According to r2SCAN ΔSCF, H in an interstitial position (H_i) in wurtzite BeO (P63mc) (charge -1, atom: Be with 1 H at 1.43 Å and 4 O at 1.68 to 1.85 Å, 1.4 Å from the defect) (remark: such values missed their lab check, which had only other elements) has a core-level Be 1s binding-energy shift (relative to the perfect crystal) of -0.89 eV, an initial-state part of the Be 1s shift (relative to the perfect crystal) of -0.55 eV and a final-state (screening) part of the Be 1s shift (relative to the perfect crystal) of -0.34 eV.